DFT results

Compound & Space group & Case & Theory & Result \\
\hline
A15 trichromium silicide & - & substitutional Ga on the Si site ($\mathrm{Ga_{Si}}$), 1 out of 8 & PBEsol & energy of substitution 1.27 eV \\
(110) orthorhombic ZnCuNiPt surface & Pmm2, orthorhombic & 6.5 Å thick film & PET-OMat-S (machine-learned potential) & surface formation energy 1.36 J/m² \\
(010) monoclinic Al$_{3}$Cu$_{4}$AgPt$_{2}$ surface & Cm, monoclinic & 8.4 Å thick film & PBEsol & density of states within about 0.2 eV of the Fermi energy 0.380 states/eV per atom \\
CdGeCl$_{6}$ & - & atomically thin sheet & HSEsol & EA 4.65 eV \\